Simulation summary

Within DFT-LDA, trigonal Ti2SiGe3 (P3m1) is found to have a computed E_gap of 0.00 eV.
Within GGA-PBE, hexagonal Na4NI (P-6m2) is found to have a computed E_gap of 0.00 eV.
Within GW (G0W0 from PBE), trigonal AlB2P2As (P3m1) is found to have a computed E_gap of 1.23 eV.
LuTaO4 (P-4m2) (at 10 GPa) was studied in HSE06@PBE, where its computed E_gap equals 4.50 eV.
orthorhombic Cd5Ga3 (Pmmm) (+3% biaxial strain in the (010) plane, other dimensions held) was studied in vdW-DF-C09, where its computed E_gap equals 0.00 eV.
Hf3ZrS8 (Pmm2) was studied in revPBE, where its computed E_gap equals 0.72 eV.
Within r²SCAN, TiGeSiO6 (P2) (-1% biaxial strain in the (001) plane) is found to have a computed E_gap of 4.77 eV.
galena (PbS) (Fm-3m) (+2.4% uniaxial strain along [001]) was studied in GGA-PBEsol, where its computed E_gap equals 0.26 eV. Experiment gives unstrained PbS (galena, Fm-3m) a band gap of 0.4 eV.
Within HSE, orthorhombic MgCd2ZnS4 (Pmmm) is found to have a computed E_gap of 1.26 eV.
Within PBE+D3, monoclinic ZnSiO3 (Cm) (+2% uniaxial strain along [001]) is found to have a computed E_gap of 1.13 eV.
Ru3Ir (Pmm2) (+1.5% biaxial strain in the (001) plane) was studied in GGA-PBEsol, where its computed E_gap equals 0.00 eV.
orthorhombic SnGe (Fmmm) (+2.4% shear strain between [100] and [010]) was studied in GGA-PBEsol, where its computed E_gap equals 0.00 eV.
Within r²SCAN+D4, cubic In2O (Pn-3m) is found to have a computed E_gap of 0.00 eV.
wurtzite CdSe (-0.75% biaxial strain in the (0001) plane) was studied in vdW-DF-C09, where its computed E_gap equals 0.68 eV. Measurements on CdSe (P63mc) find a band gap of 1.75 eV (n-type).
Within WC, HfZr2Zn (Fm-3m) is found to have a computed E_gap of 0.00 eV.
tetragonal In2NP (P-4m2) was studied in HSE06+D3(BJ), where its computed E_gap equals 0.00 eV.